DFT results

HfTi<sub>2</sub>N<sub>3</sub> (110) surface [I4/mmm], 8.7 Å thick film by WC -> density of states within about 0.2 eV of the Fermi level 0.461 states/eV per atom
Nb<sub>3</sub>W<sub>2</sub>Mo (11-20) surface [P3m1], 4.6 Å thick film by DFT (PBE) -> density of states within about 0.2 eV of the Fermi level 1.235 states/eV per atom